Simulation summary

Within r²SCAN+rVV10, N2H4 on pristine rutile-type SnO2(110) (adsorbed without dissociation, 0.78/nm²) is found to have a shortest bond from adsorbate N to surface Sn of 2.36 Å, a shortest hydrogen bond (N-H···O, from the adsorbate's H to the acceptor) of 1.86 Å, a largest change in N-N bond length on adsorption of 0.039 Å and a largest change in N-H bond length on adsorption of 0.034 Å.